When the (100) face of Os4Cd3Si3 (osmium cadmium silicide) [C2/m] (14.0 Å film) is calculated with r²SCAN, the vacuum work function is 3.83 eV. We ran GGA-PBEsol on a two-dimensional structure of WZrSe4 (tungsten zirconium selenide) and found that its vacuum work function is 5.55 eV. When a (010) surface slab of CaMgSi (calcium magnesium silicide) (about 9 Å thick, with Li for the outermost Mg) is calculated with r2SCAN+rVV10, the vacuum work function is 3.49 eV. When the (0001) face of Li-Mg-Pb compound Li2MgPb [P6_3/mmc] (8.6 Å film) is calculated with GGA-PBEsol (remark: doubtful: the k-mesh, or the interpolation on it, may be too coarse), the vacuum work function is 2.94 eV. When the (110) face of Li-Au-Ga compound Li2AuGa [F-43m] (8.7 Å film) is calculated with r2SCAN+D3(BJ), the vacuum work function is 3.93 eV. When a (0001) film of Fe3Co2 (about 8 Å thick ({111} on the underlying cubic axes)) is calculated with DFT-LDA, the vacuum work function is 4.64 eV. When lead substituting for titanium in a sheet of TiCl3 (titanous chloride) (1 in 8) is calculated with GGA-PBE, the vacuum work function is 5.37 eV. When the (010) surface of monoclinic NbTe2 [C2/m] (3.6 Å film) is calculated with r²SCAN, the vacuum work function is 5.08 eV. When the (10-10) face of Pt-Al compound Pt2Al3 [P-3m1] (7.3 Å film) is calculated with rSCAN, the vacuum work function is 4.69 eV. When the (001) face of Au-Ag-Sn compound Au2AgSn [Cmcm] (4.9 Å film) is calculated with r²SCAN, the vacuum work function is 4.50 eV. We ran DFT-LDA on a (110) surface slab of Pd-Hg compound PdHg (about 11 Å thick) and found that its vacuum work function is 4.84 eV. We ran DFT-LDA on the (100) face of Ni-Au compound Ni2Au [C2/m] (13.1 Å film) and found that its vacuum work function is 5.32 eV. When the (001) face of B20 ruthenium monosilicide (7.0 Å film) is calculated with GGA-PBEsol, the vacuum work function is 4.79 eV. When the (111) surface of L12 Pt3Zn [Pm-3m] (4.5 Å film) is calculated with r²SCAN, the vacuum work function is 5.25 eV. We ran GGA-PBEsol on the (100) face of Ag2SnTe3 (silver tin telluride) [Imm2] (9.1 Å film) (remark: doubtful) and found that its vacuum work function is 5.02 eV. We ran DFT-LDA on the (11-20) face of nickeline (nickel monoarsenide) (5.5 Å film) and found that its vacuum work function is 5.01 eV.